Formula & Space group & System & Theory & Remark & Result \\
\hline
Cr6DyGe6 & Amm2 & (100) slab, terminated by half a layer of DyGe2 over 3 Cr & DFT-r2SCAN & - & WF 4.12 eV \\
mercury beryllium sulfide HgBeS$_2$ & #33 & Li$_{Hg}$ & DD-RSH-CAM & - & (+/−) transition level above the valence band 0.78 eV; (+/−) transition level below the conduction band 2.17 eV \\
CaPt$_3$Ga$_2$ intermetallic & #191 & (0001) surface, top layer CaGa$_2$, then 3 Pt and, on the other side, top layer 3 Pt, then CaGa$_2$ & DFT-r2SCAN & - & average surface energy 1.54 J m⁻²; isotropic part of the mean tensile surface stress 1.9 N/m \\
Ag$_2$SiO$_3$ & #19 & B$_{Si}$ & r2SCAN with HSE06 band edges & - & (0/−) acceptor level above the valence band 0.97 eV; (0/−) acceptor level below the conduction band 1.05 eV \\
Ba3Au2In4 & C2/m & (100) surface, ending in half a plane of In over Ba & DFT-r2SCAN & - & E$_{surf}$ 0.61 J m⁻² \\
nickelblödite (Na$_2$Ni(SO$_4$)$_2$·4H$_2$O) & - & (001) surface, top layer O, then H & r2SCAN+U & - & outward relaxation of surface O atoms relative to the slab center -0.17 Å \\
La$_4$N$_2$Se$_3$ & #15 & Mg$_{La}$, 8f site at (0.16, 0.42, 0.57), most favorable growth conditions for the defect & r2SCAN+rVV10 with HSE06 band edges & - & ΔH$_f$ (E$_F$ = E$_{VBM}$ + E$_g$/2) 1.50 eV \\
MgZnSe2 & Pmc21 & Li on Zn's site & r2SCAN+rVV10 with HSE06 band edges & further charges may be stable & unpaired-electron count n$_{unp}$ at a net charge of 0 1; unpaired-electron count n$_{unp}$ at a net charge of -1 0.00 \\
LaMg$_4$Rh intermetallic & #51 & (001) surface, top layer La, then 2 Mg & DFT-r2SCAN & - & E$_{surf}$ 1.16 J m⁻² \\
monoclinic ZrO2 & P21/c & C on O's site next to Cl on O's site & PBE0 & the host may rearrange around C_O–Cl_O(+7); C_O–Cl_O(+7) may not be converged; C_O(+6) may not be converged; a level of C_O–Cl_O may be missing & E$_b$ (C$_{O}^{••••••}$ + Cl$_{O}^{•}$ ⇌ (C$_{O}$–Cl$_{O}$)$^{•••••••}$, positive if bound) -0.20 eV \\
RhGa$_3$ intermetallic & #63 & (010) surface, top layer Ga, then 2 Ga & DFT-r2SCAN & - & WF 4.28 eV \\
strontium platinum gold silicide Sr$_2$Pt$_3$AuSi$_4$ & #115 & (101) surface, top layer half a plane of Sr, then PtSi & DFT-r2SCAN & - & WF 2.92 eV \\
ScAsS$_3$ & #62 & V$_{S}$, growth environment most conducive to this defect, lattice site 4c (0.3, 0.25, 0.21) & r2SCAN+rVV10 with HSE06 band edges & - & ΔH$_f$ (E$_F$ = E$_{VBM}$ + E$_g$/2) 1.19 eV \\
AsSe$_2$(001) surface & #12 & top layer Se, then Se and As, from the bulk band edges & r2SCAN+rVV10 & - & ionization energy 5.17 eV \\
Ba$_4$Nb$_2$TeO$_{12}$ & #160 & V$_{Nb}$, Wyckoff site 3a, x = 0, y = 0, z = 0.29 & DD-RSH-CAM & further charges may be stable & (+/0) donor level above the valence band 1.54 eV; (+/0) donor level below the conduction band 4.12 eV; (0/2−) transition level above the valence band 2.32 eV; (0/2−) transition level below the conduction band 3.34 eV; (2−/5−) transition level above the valence band 2.60 eV; (2−/5−) transition level below the conduction band 3.06 eV \\
thallium telluride Tl$_2$Te$_3$ & #15 & (001) surface, top layer half a plane of Te, then Te and Tl, from the bulk band edges & DFT-HSE06 & - & E$_{vac}$ − E$_{CBM}$ 3.94 eV \\